## SrMgBi4O8 in Cm
MACE-MPA-0+D3(BJ) (machine-learned potential) results
lowest optical phonon frequency at Γ (imaginary shown as negative): -26.79 cm-1

## beta-indium monoselenide in No. 194, +2% equibiaxial strain in (0001)
rev-vdW-DF2 results
lowest optical phonon frequency at Γ (imaginary shown as negative): 18.58 cm-1